Q: What does PBEsol give for an individual Ta atom on an uncovered MgO(100) substrate (remark: the same calculation in r2SCAN+rVV10 missed its lab check on metal adatoms; functionals disagree on its spin)?
A: The adatom adsorption energy E_ads (gas-phase atom as zero, negative if bound) is -2.206 eV.

Task: estimate the optB88-vdW on rev-vdW-DF2 geometries result for an ordered monolayer of the amine C4H11N (R-NH2 → RNH2*, R = butyl) on bare (110) surface of RuAl (3.99 molecules per nm², 1 per cell) (remark: this kind of calculation missed its lab check; r2SCAN+rVV10's magnetism here may be an artefact; such changes were mostly too negative; noisy by about 0.05 eV).
Answer: work function shift relative to the uncoated surface -2.59 eV